First-principles data

At the r²SCAN+rVV10 level, the reaction C2H5O* → C2H5* + O* at a full inhibitor layer of ethanol (bound by EtOH → C2H5O* + ½ H2; 5.9 per nm²) on bare Mo(110) surface (slab cell with a surface area of 1.54 nm²) (remark: the reference surface relaxed to a lower form; the top and products are at different molecules of the layer) shows a d_TS(O–C) of the bond cleaved in the reaction of 1.98 Å, a lower bound on the saddle-point imaginary frequency of 689 1/cm and a zero-point energy (ZPE) correction to the activation barrier of -0.10 eV.